Calculated properties

[r2SCAN] MnZn5 (Cmmm, orthorhombic): ρ = 7.595 g/cm3, avg. NN distance rNN = 2.651 Å, a-axis lattice constant = 3.837 Å, b-axis lattice constant = 11.16 Å, unit cell dimension c = 3.897 Å, Mn-site bond length averaged over the 12 nearest neighbours = 2.703 Å
[r2SCAN] SrZn3Si (I4mm, tetragonal): ρ = 5.381 g/cm3, avg. NN distance rNN = 2.662 Å, a-axis lattice constant = 4.229 Å, unit cell dimension c = 10.76 Å, mean radius of the first coordination shell around the zinc site = 2.561 Å
[r2SCAN] ZnInGaSnN4 (Pm, monoclinic): ρ = 6.541 g/cm3, avg. NN distance rNN = 2.000 Å, a-axis lattice constant = 4.731 Å, b-axis lattice constant = 3.366 Å, unit cell dimension c = 6.771 Å, conventional-cell β = 90.06 °
[r2SCAN] In2GaBP4 (Pmm2, orthorhombic): ρ = 4.424 g/cm3, avg. NN distance rNN = 2.236 Å, a-axis lattice constant = 3.807 Å, b-axis lattice constant = 7.638 Å, unit cell dimension c = 5.604 Å, mean radius of the first coordination shell around the phosphorus site = 2.257 Å
[r²SCAN+D3(BJ)] Bi2Cl2I3Br (P1, triclinic): ρ = 4.998 g/cm3, avg. NN distance rNN = 2.880 Å, a-axis lattice constant = 7.156 Å, b-axis lattice constant = 7.202 Å, unit cell dimension c = 7.324 Å, Bi-site bond length averaged over the 6 nearest neighbours = 2.936 Å
[r2SCAN] Sc2RhZn3 (R-3m, rhombohedral): ρ = 6.631 g/cm3, avg. NN distance rNN = 2.708 Å, a-axis lattice constant = 5.099 Å, unit cell dimension c = 12.98 Å, Rh-site bond length averaged over the 6 nearest neighbours = 2.616 Å
[HSE06] ScSeCl (F-43m, cubic): ρ = 3.915 g/cm3, avg. NN distance rNN = 2.800 Å, a-axis lattice constant = 6.466 Å, Sc-site bond length averaged over the 8 nearest neighbours = 2.800 Å
[PBEsol] Pb3HgTe4 (Cmmm, orthorhombic): ρ = 8.702 g/cm3, avg. NN distance rNN = 3.130 Å, a-axis lattice constant = 8.911 Å, b-axis lattice constant = 12.69 Å, unit cell dimension c = 4.497 Å, Hg-site bond length averaged over the 6 nearest neighbours = 3.094 Å
[r2SCAN] CdTl4Sb4Se (R3m, rhombohedral): ρ = 6.925 g/cm3, avg. NN distance rNN = 2.834 Å, a-axis lattice constant = 4.678 Å, unit cell dimension c = 56.79 Å, Tl-site bond length averaged over the 4 nearest neighbours = 2.870 Å
[r²SCAN+rVV10] ordered TlI0.5Cl0.5 (Pm, monoclinic): ρ = 6.868 g/cm3, avg. NN distance rNN = 3.109 Å, mean bond length at the I site for 7-fold coordination = 3.440 Å, mean bond length at the Cl site for 7-fold coordination = 3.477 Å
[HSE06] RbNa2P (Pmmn, orthorhombic): ρ = 2.247 g/cm3, avg. NN distance rNN = 3.096 Å, a-axis lattice constant = 4.956 Å, b-axis lattice constant = 6.682 Å, unit cell dimension c = 7.249 Å, Rb-site bond length averaged over the 16 nearest neighbours = 3.942 Å
[r2SCAN] Cu2AlBSe4 (I-4): ρ = 5.196 g/cm3, avg. NN distance rNN = 2.208 Å, a-axis lattice constant = 5.424 Å, unit cell dimension c = 10.44 Å, Al-site bond length averaged over the 4 nearest neighbours = 2.400 Å